Calculated properties

cadmium chloride (P6_3mc, hexagonal) / PBE+D3(BJ) / minimum optical phonon frequency ω_min at the Γ point (imaginary modes negative) 24.27 cm-1 / ε∞ (isotropic average) 3.490 / long-wavelength index of refraction (isotropic average) 1.868 / optical birefringence (extraordinary minus ordinary) -0.174 [measured: CdCl2 (R-3m): refractive index = 1.714 (at 589 nm, least principal value)]
NbSn3S6Se2 (Cm, monoclinic) / MACE-MPA-0 (machine-learned potential) / minimum optical phonon frequency ω_min at the Γ point (imaginary modes negative) 43.43 cm-1